DFT results

| Crystal | Case | Functional | Remark | Result |
|---|---|---|---|---|
| wurtzite beryllia | O vacancy defect (Vac_{O}), total magnetization (μB): 1 for q = -3, 0 for q = -4, metastable minimum for q = -3 | HSE06 hybrid DFT | one charge is never the lowest (negative U); the same atoms are lower as another defect; an unsure charge correction; the carrier changes its orbital on the way; one vibration describes it poorly; such barriers missed their lab check, and real ones can be far lower | classical barrier for electron capture at charge state -3 (configuration-coordinate diagram) 0.10 eV; Marcus-theory energy barrier to electron capture, initial charge -3 0.09 eV |
| amorphous InGaZnO_x (In/Ga/Zn molar ratio 1/3/2) | O atom (bonded to 2 Ga and 1 Zn; 2.63 Å from the defect) at interstitial H (charge -1; as H on metal; nearest metals Zn at 1.8 Å, In at 2.0 Å, Zn at 2.6 Å, Ga at 2.8 Å and Ga at 2.9 Å) | HSE06 on r2SCAN geometries | such values missed their lab check; a learned potential made the glass; usually not the lowest form at this charge | ¹⁷O quadrupolar coupling constant C_Q 5.31 MHz |